Simulation summary

With r²SCAN+rVV10, we obtain for Cs₄SnS₄ in P4̄3n a ρ_calc of 3.80 g/cc, an energy above the lowest-energy combination of other phases of -39 meV atom⁻¹ and an atomisation energy per atom of 3.39 eV atom⁻¹.

Calculations on V₅O₉ in P1̄ with r²SCAN yield a max. atomic moment of 1.21 Bohr magnetons, a magnetization of 0.00 T and an energy gain of the FM state over the most stable alternative spin configuration of -7 meV per magnetic atom.

With r²SCAN, we obtain for Li3La8CuNb4O24 in P-1 a volume per atom of 13.0 Å3/atom.

Calculations on the CdCN₂ (011̄2) surface in R3̄m with band alignment in G0W0 (on r²SCAN's bands) yield an ionisation energy of the most stable surface (G₀W₀) of 6.36 eV and an E_vac − E_CBM (G_0W_0) of 2.14 eV.

Calculations on CuBeP in P4/nmm with HSE yield a calculated minimum direct band gap of 1.62 eV.

With r²SCAN, we obtain for the Hg₃Zn₇Si₁₀As₂₀ (105) surface in C2 a surface energy of 0.68 J/m².

Calculations on inverse spinel CuGa₂O₄ in P4₁22 with HSE yield a ΔHf of -1.58 eV atom⁻¹. In experiments on CuGa2O4 (Fd-3m), the formation enthalpy is -1228 kJ/mol (298 K).

With r²SCAN, we obtain for Ag2HgSiS4 in Pc a ΔHf of -0.43 eV atom⁻¹.

Calculations on Al₃NbO₄(PO₄)₂ in P3₁ with r²SCAN yield a calculated minimum direct band gap of 5.75 eV.

With a hydrogen-like model (on r²SCAN's band mass), we obtain for F on O's site in Ca3SiO in P63/mmc (remark: a hydrogen-like estimate) a HSE06 fluorine donor ionization energy of 0.00 eV and a HSE06 depth of the defect's deepest level from the nearer band edge of 0.00 eV.

With r²SCAN, we obtain for BaIrAl₄Si₂ in P4/mmm a net magnetic moment μ of 0.00 μB per atom.

Calculations on the Be₁₁Al₂Si₁₁P₂₄ (110) surface in C2 with r²SCAN (remark: may be polar) yield a surface energy of 1.47 J/m².

Calculations on ZrMnSi in P4/nmm with r²SCAN yield a ρ_calc of 5.94 g/cc, an energy above the lowest-energy combination of other phases of 45 meV atom⁻¹, an atomisation energy per atom of 5.25 eV atom⁻¹ and a density of states at the Fermi energy of 0.50 per eV per atom.

Calculations on the (0001) surface of Li3Ag2Sc3In2O10 in P-3m1 with r²SCAN (remark: may be polar) yield a surface energy of 2.08 J/m².

With r²SCAN, we obtain for NaCa₃GdPd₁₁O₁₆ in Cm a ΔHf of -1.45 eV atom⁻¹.

Calculations on Co₃Au₂Al₄ in I4/mmm with r²SCAN yield a net magnetic moment μ of 0.11 μB per atom.

Calculations on Na₇MgScGe₄Se₁₂ in P2 with r²SCAN yield a ρ_calc of 3.94 g/cc, an energy above the lowest-energy combination of other phases of 20 meV atom⁻¹ and an atomisation energy per atom of 3.44 eV atom⁻¹.

Calculations on Al₃SbAs₂ in P6₃mc with r²SCAN+rVV10 yield a volume per atom of 24.8 Å3/atom.

Calculations on ScMo₃ in P3m1 with r²SCAN yield a net magnetic moment μ of 0.00 μB per atom.

Calculations on FeNi₃ in Cmmm with r²SCAN yield a modulus of rigidity (G) of 96 GPa and a tensile modulus of 250 GPa.

With r²SCAN, we obtain for Ta₈Si₉As₇ in P4mm a modulus of rigidity (G) of 112 GPa and a tensile modulus of 275 GPa.

With r²SCAN, we obtain for a H interstitial (Hᵢ) in Hf₂N₃ in Ia3̄ an interstitial hydrogen binding energy of 1.31 eV, a lattice volume expansion due to a single hydrogen interstitial of 1.9 Å^3 and a net spin moment change of the simulation cell after inserting one hydrogen atom of 0.00 Bohr magnetons.

Calculations on Cs₂MgI₂Cl₂ in I4/mmm with r²SCAN+rVV10 yield a volume per atom of 36.1 Å3/atom.

With HSE, we obtain for ZnBe2Te3 in Cc a calculated electronic band gap of 2.74 eV.

With G0W0@r²SCAN, we obtain for 3C-GaP a calculated G0W0 band gap of 2.40 eV. When GaP (F-43m) is measured, the band gap is 2.26 eV (cubic, 300 K).

With HSE, we obtain for TaNCl₂ in C2/m a calculated minimum direct band gap of 3.21 eV and a calculated Eg (with SOC) of 3.20 eV.

With r²SCAN, we obtain for Zr₂TiO₆ in P4₂/mnm a ΔHf of -3.54 eV atom⁻¹.

Calculations on NbVCo₂Si₂ in P4̄m2 with r²SCAN yield a net magnetic moment μ of 0.00 μB per atom.

Calculations on defect chalcopyrite HgIn2Te4 in I-4 with r²SCAN+rVV10 yield a ΔHf of -0.38 eV atom⁻¹.

With HSE, we obtain for Cu₂MgTiO₄ in Pmn2₁ a calculated minimum direct band gap of 2.50 eV.

Calculations on the Zr₃NbP₈ (102̄) surface in Pm with r²SCAN yield a surface energy of 1.19 J/m².

With r²SCAN, we obtain for the (0001) surface of Zn3Ga2N4 in P63/mmc (remark: may be polar) a surface energy of 1.17 J/m².